DFT results

Calculations on FrMo2O6 [Fd-3m] with HSE06 yield a calculated energy gap for one spin direction of 3.37 eV.
Calculations on BaEuAl4O8 [Imm2] with HSE06 yield a calculated minimum direct energy gap of 2.27 eV.
With r²SCAN+U, we obtain for Mn2ZrTaO8 [Cmmm] a nearest-neighbour Mn–O distance of 1.94 Å, a nearest-neighbour Ta–O distance of 1.96 Å and a nearest-neighbour Zr–O distance of 2.07 Å.
With r2SCAN, we obtain for Zr4RuIr3 [I4/mmm] an imaginary part of the interband dielectric function at 0.5 eV of 136, an imaginary part of the interband dielectric function at 0.75 eV of 54, an imaginary part of the interband dielectric function at 1 eV of 32, an imaginary part of the interband dielectric function at 1.25 eV of 24, an imaginary part of the interband dielectric function at 1.5 eV of 21 and an imaginary part of the interband dielectric function at 2 eV of 18.
Calculations on TaPd6Pt [I4/mmm] with r2SCAN yield a nearest-neighbour Pd–Pt distance of 2.74 Å, a nearest-neighbour Ta–Pd distance of 2.74 Å and a smallest palladium–palladium separation d_min of 2.79 Å.
Calculations on Ba8RhPt2In [P2/m] with r2SCAN yield a DOS at the Fermi level (SOC included) of 0.61 per eV per atom.
Calculations on TiTaNi3 [C2/m] with r2SCAN yield a nearest-neighbour Ti–Ni distance of 2.49 Å and a nearest-neighbour Ta–Ni distance of 2.52 Å.
Calculations on Ru2MoSi [P4/mmm] with r2SCAN yield an imaginary part of the interband dielectric function at 3 eV of 25 and an imaginary part of the interband dielectric function at 5 eV of 11.
With r2SCAN, we obtain for ScMg5Rh6 [Cmmm] an electron occupation of the 3d subshell per scandium atom of 1.8, a band center ε_3d − EF of occupied Sc states of -2.28 eV, an electron occupation of the 4d subshell per rhodium atom of 8.8 and a band center ε_4d − EF of occupied Rh states of -1.90 eV.
With r2SCAN, we obtain for MnNiSi2 [Cm] a volume of 11.1 Å^3/atom.
With r²SCAN+U+rVV10, we obtain for Rb2NaMoCl6 [Fm-3m] a nearest-neighbour Mo–Cl distance of 2.46 Å, a nearest-neighbour Na–Cl distance of 2.66 Å and a nearest-neighbour Rb–Cl distance of 3.62 Å.
Calculations on CrPd7Cu4 [C2/m] with r2SCAN yield a volume of 13.8 Å^3/atom.
Calculations on Sr2Pt4SnBi3 [P-4m2] with r²SCAN+rVV10 yield a nearest-neighbour Pt–Bi distance of 2.71 Å, a nearest-neighbour Pt–Sn distance of 2.72 Å and a nearest-neighbour Sr–Pt distance of 3.51 Å.
Calculations on NiInZrTe3 [P21/m] with r²SCAN+rVV10 yield an E_form of -0.60 eV/atom.
With r2SCAN, we obtain for Ca2IrC [P4/mmm] an average net Bader charge per Ca atom of 1.28 e, an average net Bader charge per Ir atom of -1.19 e and an average net Bader charge per C atom of -1.37 e.
Calculations on Ba6Pt2Ag [R3] with r2SCAN yield a C15 of -1.5 GPa.